Computed values

r2SCAN+rVV10 gives Mo4S3 (space group #166) an average DOS within approximately ±0.2 eV of the Fermi level of 0.579 states/eV per atom.

HSEsol gives ZrFePd2 (space group I4/mmm) an average DOS within approximately ±0.2 eV of the Fermi level of 0.404 states/eV per atom, a spin polarization P close to the Fermi level of -22.89 %, a Voigt–Reuss–Hill shear modulus of 64.80 GPa, an E_Hill of 172.0 GPa, an elastic stiffness c11 of 204.2 GPa and an elastic stiffness c12 of 137.7 GPa.

r2SCAN+rVV10 gives IrGeTe4 (space group #10) (at the lattice parameters of IrSnTe4) an average DOS within approximately ±0.2 eV of the Fermi level of 0.396 states/eV per atom, a Voigt–Reuss–Hill shear modulus of 24.26 GPa, an E_Hill of 60.12 GPa and a ν (Hill average) of 0.239.

LDA predicts that BaSrMnSbO6 (space group #216) has an average DOS within approximately ±0.2 eV of the Fermi level of 0.155 states/eV per atom, a spin polarization P close to the Fermi level of 99.63 % and a maximum site-projected spin moment of 3.466 Bohr magnetons.